| crystal | system | functional | remark | result |
|---|---|---|---|---|
| slab model of the orthorhombic Pca21 Hf0.5Zr0.5O2 (100) surface (free-standing, 6 cation layers) | polar axis c, Hf and Zr in alternate planes, 1×2 cell, bare, doped with 1 La for Hf and 1 interstitial H per 51 Å² cell, dopants in the outermost cation layer at the face with the lower vacuum level before doping | one-shot HSE06 on r2SCAN+rVV10 orbitals and geometries | not checked against measurements; the doped film is only metastable | solution energy relative to hexagonal La2O3, H2O and monoclinic HfO2 -1.864 eV per La |
| vacuum-separated HfO2 (101) slab containing 6 cation planes and constructed from the tetragonal structure (space group P42/nmc) | indexed on a 3.6 × 3.6 × 5.2 Å cell, bare, doped with 1 La for Hf and 1 interstitial H per 45 Å² cell, dopants in the middle layers | r2SCAN+rVV10 | not checked against measurements; the doped film is only metastable | solution energy relative to hexagonal La2O3, H2O and monoclinic HfO2 0.611 eV per La; magnitude of the dopant-induced change in the vacuum potential step across the slab 0.21 eV |